Calculated properties

Formula; Space group; System; Method; Result
CaAg2; Imma; -; r²SCAN; "centroid of the Ca-projected phonon DOS 140 1/cm; centroid of the Ag-projected phonon DOS 95 1/cm"
BaGa(BO3)F2; P63/m; at T = 600 K; r²SCAN; "lattice thermal conductivity κL of an individual 100 nm crystallite along the a axis 1.3 W m⁻¹ K⁻¹; lattice contribution to the thermal conductivity along b within one grain of size 100 nm 1.3 W m⁻¹ K⁻¹; lattice contribution to the thermal conductivity along c within one grain of size 100 nm 1.1 W m⁻¹ K⁻¹"